First-principles data

Formula & Symmetry & Method & Magnetic moment per atom [Bohr magnetons per atom] \\
\hline
PdNiCeP$_{2}$ & No. 129 & r2SCAN & 0.00 \\